DFT results

Mn at the fcc Rh Σ5 (210)[001] symmetric tilt GB (1 solute atom per 0.81 nm²) was studied in RPBE (remark: the same calculation in r2SCAN missed its lab check), where its segregation energy at the most stable site, relative to a substitutional site in bulk Rh (negative = favorable segregation) equals 0.00 eV.
Within HSE06 on r2SCAN geometries, an O atom (bonded to 1 In and 2 Ga; to 1 In, 2 Ga and 1 Zn without the defect; 2.96 Å from the defect) at an O vacancy (charge 0; the missing O was bonded to 1 In, 1 Ga and 1 Zn; nearest metals Zn at 1.7 Å, Ga at 1.7 Å, In at 2.5 Å, Ga at 2.6 Å and In at 2.9 Å) in amorphous InGaZnO<sub>4</sub> (a-InGaZnO<sub>4</sub>) (remark: such values missed their lab check; a learned potential made the glass; includes a lasting rearrangement of the glass) is found to have a ¹⁷O QCC (C_Q) of 4.06 MHz.
Within r2SCAN meta-GGA, a Zn atom (neighbours O at 1.92, 1.94 and 2.14 Å; H at 1.68 Å; nearest metal Zn at 3.05 Å; 1.68 Å from the defect) at an O vacancy holding one H (charge +1; as H on metal; the missing O was bonded to 2 Ga and 2 Zn; nearest metals Zn at 1.8 Å, Zn at 2.0 Å, Ga at 2.5 Å, Zn at 3.0 Å and Ga at 3.0 Å) in amorphous oxide of Ga and Zn in the atomic ratio 1:1 (remark: such values missed their lab check; a learned potential made the glass) is found to have a C_Q(⁶⁷Zn) of 16.6 MHz and a η<sub>Q</sub> of 0.57.
the surface dissociation step SiCl<sub>3</sub>F* + * → SiCl<sub>2</sub>F* + Cl* on Ni/Si-terminated NiSi(111) was studied in harmonic transition-state theory on optB88-vdW//rev-vdW-DF2 (remark: the same calculation in rev-vdW-DF2 missed its lab check on barriers), where its log10 k<sub>fwd</sub> (s⁻¹) at 200 °C equals 6.1, its log10 k<sub>fwd</sub> (s⁻¹) at 300 °C equals 7.2, its log10 k<sub>fwd</sub> (s⁻¹) at 400 °C equals 8.0, its log10 k<sub>b</sub> (s⁻¹ per site, unit coverages) at 300 °C equals -5.1 and its log10 of the reaction probability per gas-surface collision at 300 °C equals -4.9.
Gallium-site rhodium in GaN (ground-state configuration in each charge state) was studied in HSE06 hybrid DFT (remark: not checked against measurements), where its (+1/0) charge transition level above the VBM at -1.5% hydrostatic volume change equals 1.470 eV, its (+1/0) charge transition level above the VBM at +1.5% hydrostatic volume change equals 1.435 eV, its CTL (+1/0) referenced to the valence band edge, -2% in-plane biaxial strain on (001) equals 1.471 eV, its CTL (+1/0) referenced to the valence band edge, +2% in-plane biaxial strain on (001) equals 1.283 eV, its ε(+1/0) − E<sub>VBM</sub> for the lowest-energy orientation under [100] uniaxial stress at -1% strain equals 1.452 eV and its ε(+1/0) − E<sub>VBM</sub> for the lowest-energy orientation under [100] uniaxial stress at +1% strain equals 1.450 eV.
The band of the antisymmetric C-H stretch of CH3 bonded to O (the higher in wavenumber of 2 such; 2 modes per cell) at the reacting site after the step Si-H* + Si(nPr)(OMe)3 → Si-Si(nPr)(OMe)2* + MeOH on hydrogen-terminated silicon (100)-(2×1) with one hydrogen atom at each end of every dimer (in-plane cell area of 1.2 nm²) was studied in rev-vdW-DF2 (remark: the product may have lower forms), where its average length of the stretching bonds equals 1.101 Å.
Within transition-state theory on HSE06-D3(BJ)//r2SCAN+rVV10, the reaction Hhfac → C5HO2F6* + H* (Hhfac = hexafluoroacetylacetone (enol)) on amorphous Si3N4 with 4.3 NH2 and 4.3 NH per nm² (1.16 nm² cell, gas at 10 Pa) (remark: r2SCAN+rVV10 missed its lab check on sticking probabilities; its edge-sharing tetrahedra may be unusually reactive; no saddle was found; one patch of a glass that a learned potential made; the slab has a lower form) is found to have a log₁₀ of the forward reaction rate per surface site (s⁻¹) at 250 °C, back reaction ignored of 4.2.
single Sb atom on freestanding h-BN monolayer with a 21.8° tilt grain boundary of pentagon-heptagon (5-7) pairs containing N-N bonds (landing site when arriving from above, periodic 96-atom sheet) was studied in HSE06+rVV10 on r2SCAN+rVV10 geometries (remark: the cell has a second, opposite boundary), where its top filled electronic level, measured from the vacuum level on the side where the atom sits equals -5.45 eV and its lowest unoccupied molecular orbital (LUMO) energy with respect to the vacuum on the atom's side of the sheet equals -3.15 eV.
Within r2SCAN meta-GGA, an O atom (bonded to 3 In and 1 Ga; 3.56 Å from the defect) at interstitial H (charge -1; as a hydroxyl; nearest metals In at 2.7 Å, In at 2.7 Å, In at 3.0 Å, In at 3.3 Å and In at 3.5 Å) in amorphous mixed oxide of indium, gallium and zinc in the atomic proportions 3:1:1 (remark: such values missed their lab check; a learned potential made the glass; it may ionize in a larger cell; metals trap two of the electrons, and in HSE06 such forms are almost never as stable as charge +1) is found to have a ¹⁷O QCC (C_Q) of -2.47 MHz and a η<sub>Q</sub> of 0.71.
Within DFT-LDA, the Sr<sub>3</sub>Ti<sub>2</sub>O<sub>7</sub> member of the Ruddlesden-Popper homologous series ((001) film at +3% biaxial strain, space group Cmc21, the ideal Ruddlesden-Popper cell's axes a ≤ b, single domain at 0 K and fixed strain) (remark: the same calculation in r2SCAN+rVV10 missed its lab check; the cell is polar, so this may be a frozen ferroelectric's response) is found to have an effective dielectric constant perpendicular to the film plane over a ±1 MV/cm field range of 20.9, a through-thickness polarization induced by a 1 MV/cm field of 1.76 μC cm⁻² and a stored energy density U (E = 1 MV/cm, out of plane) of 0.88 J/cm³.
A manganese interstitial in Ge (total magnetic moment 5 μB for q = +2 and 4 μB for q = +1) was studied in HISS, where its mass-weighted structural difference ΔQ = (Σ m<sub>i</sub> ΔR_i²)^½ between charge states +2 and +1 equals 1.59 amu^½ Å and its maximum displacement of any atom between the q = +2 and q = +1 geometries equals 0.07 Å.
A gain peak (mostly the symmetric C-H stretch of CH3 bonded to C) in the infrared difference spectrum (after less before, reacting groups only, field normal to the surface, 20 cm-1 line width) of the step O-H* + ZnEt2 → O-ZnEt* + C2H6 on (-111) facet of monoclinic HfO<sub>2</sub> hydroxylated to 2.3 terminal and 2.3 bridging OH sites per nm² (in-plane cell area of 1.3 nm²) was studied in r2SCAN+rVV10 (remark: not checked against measurements; the product may have lower forms), where its increase in I<sub>IR</sub> per cell, reported as one line of the same peak amplitude equals 4.9 km/mol.
the aqueous cleavage of the Si-O bond of Si(OSiH3)2(NH2)-OSiH3 (a cluster model of silicon oxynitride) by H3PO4 (3 further explicit waters, etchant at 1 mol/L, associative path) was studied in ωB97M-V/C-PCM//B3LYP-D4 (remark: this method missed its lab check), where its G(reactant complex) − G(separated reactants) at 25 °C equals 14.5 kJ/mol, its first transition-state free energy with respect to infinitely separated reactants (silicon–oxygen bond formation and hydrogen transfer, 25 °C) equals 55.0 kJ/mol, its relative Gibbs energy of intermediate 1 (adduct, 25 °C, separated reactants = 0) equals -22.6 kJ/mol, its free energy of the second transition state (formation of the Si–O bond) relative to the isolated reactants at 25 °C equals 27.7 kJ/mol, its second-intermediate free energy referenced to the free reactants (adduct, 25 °C) equals 1.5 kJ/mol and its Gibbs energy ΔG of transition state 3 (involving 3 hydrogen transfers) at 25 °C referenced to the reactants at infinite separation equals 23.7 kJ/mol.
Within r2SCAN meta-GGA, the 12 O atoms (those within 4 Å of the defect) at an O vacancy (charge 0; the missing O was bonded to 3 Ga; nearest metals Ga at 1.3 Å, Ga at 1.8 Å, Ga at 1.9 Å, Ga at 3.2 Å and Ga at 3.4 Å) in amorphous Ga<sub>2</sub>O<sub>3</sub> (a-Ga<sub>2</sub>O<sub>3</sub>) (remark: not checked against measurements; a learned potential made the glass; includes a lasting rearrangement of the glass) is found to have a mean initial-state chemical shift in O 1s binding energy with respect to the same sites in the defect-free host of 0.01 eV.
An In atom (neighbours O at 2.10, 2.11, 2.13, 2.16 and 2.18 Å; nearest metal Zn at 3.04 Å; 4.44 Å from the defect) at an O vacancy (charge +1; the missing O was bonded to 2 In and 2 Zn; nearest metals Zn at 1.8 Å, In at 2.2 Å, In at 2.5 Å, Zn at 2.6 Å and Ga at 3.3 Å) in amorphous In-Ga-Zn oxide (In:Ga:Zn = 1:1:2) was studied in LAK on r2SCAN geometries (remark: a learned potential made the glass; this form is never the stable one in HSE06), where its local s spin magnetization inside the PAW sphere equals 0.002 electrons, its p-electron spin moment of the atom within its PAW sphere equals 0.000 electrons and its spin-up minus spin-down d occupation in the atom's PAW sphere equals 0.000 electrons.
Within r2SCAN+rVV10, the reaction SiMe3(NMe2) → SiMe3* + NMe2* (SiMe3(NMe2) = (dimethylamino)trimethylsilane) on bare WC(0001), ending in W (A = 0.88 nm² per cell) (remark: an unconfirmed saddle) is found to have a lower bound on the imaginary frequency of the transition state of 118 cm^-1.
A surface Ru atom (bonded to 6 Al and 4 Ru, and to F of the adsorbate; level with the adsorbate-free surface's top heavy atom) beside adsorbed atomic F on bare RuAl(110) (coverage 1.00 per nm²) was studied in RPBE ΔSCF on r2SCAN+rVV10 geometries (remark: its lab check passed, but had no case like this; its calibration, in a metal, may not carry over), where its Fermi-referenced Ru 3d5/2 XPS binding energy calibrated to a single measured peak equals 278.56 eV.
Al on Si's site next to interstitial F in alpha-quartz SiO2 (space group P3221) (charge +1, spin 1/2, about C1 symmetry, nucleus: Si with 4 O at 1.60 to 1.62 Å, 3.63 Å from the atom with the most spin) was studied in r2SCAN on HSE06 geometries (remark: a lower, rearranged state exists; HSE06, which gave the structure, may spread the hole too far; the isotropic part lacks core polarization), where its A<sub>iso</sub>(²⁹Si) equals 12.3 MHz and its axial spin-dipolar term b of the ²⁹Si A-tensor (A∥ = a<sub>iso</sub> + 2b) equals -0.40 MHz.
the gas-phase reaction [Zr(SiH3)4]2 → 2 Zr(SiH3)4 was studied in CCSD(T)//PBE0-D3(BJ) (remark: not checked against measurements; a species has a lower, rearranged form), where its dissociation enthalpy at 298 K equals 460.2 kJ/mol.
A substitutional lithium dopant in diamond (C) (charge state +1, 2 unpaired electrons, off-center Li, free-carrier scattering neglected, defect concentration 1 × 10²⁰ cm⁻³) was studied in HSE06 (partly with r2SCAN force constants) + T-matrix and Boltzmann transport (remark: the same calculation in r2SCAN missed its lab check on dopants that give free carriers; leaves out scattering by the defect's spin or reorientation; from a small supercell, whose images affect the defect strongly; rough, as a distortion around the defect is nearly unstable), where its average defect scattering rate of 4 THz phonons from mass contrast alone equals 0.0070 ns⁻¹, its average defect scattering rate of 6 THz phonons from mass contrast alone equals 0.036 ns⁻¹, its average defect scattering rate of 8 THz phonons from mass contrast alone equals 0.12 ns⁻¹, its average defect scattering rate of 12 THz phonons from mass contrast alone equals 0.63 ns⁻¹, its average defect scattering rate of 16 THz phonons from mass contrast alone equals 2.6 ns⁻¹ and its average defect scattering rate of 24 THz phonons from mass contrast alone equals 13 ns⁻¹.
gaseous IrCp(CO)(SMe2) was studied in PBE0-D3(BJ), where its r<sub>min</sub>(Ir–C), centre to ligand equals 1.809 Å, its upper end of the range of central Ir to ligand C distances equals 2.289 Å, its r(Ir-S) between the central atom and the ligand equals 2.249 Å, its IAO partial charge of the central Ir atom equals 0.42 e and its net atomic charge of the central iridium atom by Bader partitioning equals 0.38 e.
Within scalar-relativistic r2SCAN, an isolated neutral N–Br atom pair (Φ = V/V<sub>C</sub>, with V<sub>C</sub> the bare-nucleus Coulomb repulsion, lowest electronic state found) (remark: not checked against measurements) is found to have a Coulomb screening function at an internuclear distance of 1.5 Å of -0.000495 and a Coulomb screening function at an internuclear distance of 1.6 Å of -0.000966.
the gas-phase dissociative ionization e⁻ + PdH(acac) → Pd(acac)⁺ + H + 2 e⁻ (acac: acetylacetonato) was studied in ωB97M-V//ωB97X-D3(BJ) (remark: not checked against measurements), where its thermodynamic energy threshold E<sub>thr</sub> at 0 K equals 9.82 eV.
Within LAK on r2SCAN geometries, an In atom (bonded to 6 O; 3.16 Å from the defect) at interstitial H (charge -1; as a hydroxyl; nearest metals Ga at 2.3 Å, In at 2.7 Å, In at 2.7 Å, Zn at 3.1 Å and In at 3.2 Å) in amorphous In-Ga-Zn oxide (In:Ga:Zn = 3:1:2) (remark: such values missed their lab check, which had only other elements; a learned potential made the glass; metals trap two of the electrons, and in HSE06 such forms are almost never as stable as charge +1; includes a lasting rearrangement of the glass) is found to have a quadrupole coupling constant C_Q of ¹¹⁵In of -171 MHz.
Within transition-state theory on optB88-vdW//r2SCAN+rVV10, the reaction MoCl5 → MoCl4* + Cl* at a full inhibitor layer of butylphosphonic acid (bound by BuPO3H2 → PC4H10O3* + ½ H2; 5.4 per nm²) on clean W(110) (in-plane cell area 1.48 nm², pressure of the gas 10 Pa) (remark: not checked against measurements; a product has no bond to the surface, and might desorb; an unconfirmed saddle; each molecule is taken to wait as the bound ion; other bonds change too; with estimated vibrations) is found to have a base-10 logarithm of the reverse rate coefficient in s⁻¹ at 400 °C of 8.1.
Within HISS, a C dangling bond (backed by three Si, a C adatom on the hollow site) near the interface of SiO2 on the polar faces of 4H-SiC (model 4) (0.4 Å into the amorphous SiO2 from interface 1, the Si face, (0001), of 4H-SiC against SiO2, Fermi level at the VBM of 4H-SiC, against H2 molecules) (remark: one site in one model; not checked against measurements) is found to have a formation energy starting from the H-saturated site, charge state q = +1 of 2.13 eV, a formation energy starting from the H-saturated site, charge state q = 0 of 2.43 eV and a formation energy starting from the H-saturated site, charge state q = -1 of 4.97 eV.
The reaction O-H* + HfCl4 → O-HfCl3* + HCl at a full inhibitor layer of (dimethylamino)trimethylsilane (bound by SiMe3(NMe2) + H* → SiC3H9* + C2H7N; 2.7 per nm²), less one molecule per cell, on non-crystalline Al<sub>2</sub>O<sub>3</sub> with 7.2 surface OH groups per square nanometer (in-plane cell area 1.11 nm², pressure of the gas 10 Pa) was studied in transition-state theory on HSE06-D3(BJ)//r2SCAN+rVV10 (remark: not checked against measurements; one patch of a glass that a learned potential made; the slab has a lower form; with estimated vibrations), where its log10(net TOF / s⁻¹) at 150 °C, without competing reactions equals 1.6, its log10(net TOF / s⁻¹) at 250 °C, without competing reactions equals 3.6 and its log10(net TOF / s⁻¹) at 350 °C, without competing reactions equals 4.0.
Ni on Al's site in α-AlF3 (space group R-3c) was studied in DD-RSH-CAM (remark: this method missed its lab check on levels), where its E<sub>ZPL</sub> (electron capture, initial charge 0) equals 8.48 eV, its Franck-Condon shift d<sub>FC</sub> for capture of an electron by a center of charge 0 equals 1.55 eV, its average vibrational quantum for electron capture by a centre of charge 0 equals 92 meV, its lower bound on the HR factor for electron capture at charge 0 equals 16.8, its classical barrier for nonradiative electron capture in the 0 charge state equals 7.73 eV and its free-to-bound emission peak (radiative electron capture, initial q = 0) equals 6.93 eV.
Si<sub>2</sub>H<sub>6</sub>/δ-Ni<sub>2</sub>Si(100) (Ni-terminated, axes b < a < c) was studied in detailed balance with unit sticking on optB88-vdW//rev-vdW-DF2 (remark: the same calculation in rev-vdW-DF2 missed its lab check on binding energies), where its log10 k<sub>des</sub> (s⁻¹) at 200 °C equals -11.1, its log10 k<sub>des</sub> (s⁻¹) at 300 °C equals -6.0 and its log10 k<sub>des</sub> (s⁻¹) at 400 °C equals -2.5.
Within r2SCAN+rVV10, the reaction Mg-O + HF → Mg-F + H-O of one molecule with one Mg-O bond in non-crystalline MgSiO<sub>3</sub> (at one 2.03 Å bond picked for a low transition state, with the attacked Mg bonded to 5 O, and the leaving O to 1 Si and 2 Mg at angles of 132° and 134° to the bond, in the product) (remark: a learned potential made the glass; other bonds change too; the molecule falls apart with no barrier; the attacked bond doesn't fully break) is found to have a Bader charge on Mg at the site of attack of 1.71 e, a Bader effective charge of the departing O atom of -1.54 e, a partial charge (Bader) on the molecule's F of -0.86 e and a QTAIM charge of the transferred H atom of 0.66 e.
a short-circuited W(110)/Hf<sub>0.5</sub>Zr<sub>0.5</sub>O<sub>2</sub>(001)/W(110) capacitor with a polar Pca2_1 film (8 cation planes thick, ordered alloy, bcc W strained to fit the film, abrupt single-domain model, polarization counted from cubic fluorite, with 1/2 O removed and 1/2 N added for each outermost cation at its top interface, polarized toward the top interface) was studied in LDA on r2SCAN+rVV10 geometries (remark: not checked against measurements), where its through-thickness electric field in the film (positive along P, negative against it) equals -1.5 MV/cm.
Within LAK ΔSCF on r2SCAN geometries, an O atom (neighbours Ga at 1.88 Å (which has 5 O), Zn at 1.89 Å (3 O), Zn at 2.11 Å (4 O), In at 2.36 Å (6 O); 2.41 Å from the defect) at an O vacancy holding one H (charge +1; as H on metal; the missing O was bonded to 1 Ga and 3 Zn; nearest metals Zn at 1.7 Å, Zn at 1.9 Å, Zn at 2.1 Å, Ga at 2.7 Å and In at 3.5 Å) in amorphous In-Ga-Zn oxide (In:Ga:Zn = 1:2:1) (remark: not checked against measurements; a learned potential made the glass; without the cell's charged background, about 0.2 eV higher per unit of positive charge) is found to have an O 1s core-level shift (CLS) from the mean O binding energy in the pristine film of -0.12 eV.